First-principles data

When a Si atom (bonded to Ti of the surface) of intact adsorbed SiI4 on clean TiN(100) surface (0.86 nm⁻² coverage) is calculated with RPBE ΔSCF on r2SCAN+rVV10 geometries (remark: not checked against measurements; partly dissociated, with a bond stretched by over 18%; at best metastable, as a reacted form is lower), the core-level Si 2p3/2 binding-energy shift (relative to Si bonded to 4 I in gaseous SiI4, after adding the adsorbate-free surface's work function) is -6.38 eV.
When Hᵢ in cuprite Cu₂O (μ_tot(q = 0) = 1 μB, μ_tot(q = -1) = 0 μB, q = -1 in a metastable atomic configuration) is calculated with HISS (remark: such values missed their lab check), the emission width at 0 K (electron capture at charge 0) is 0.17 eV and the emission width at 0 K (hole capture at charge -1) is 0.19 eV.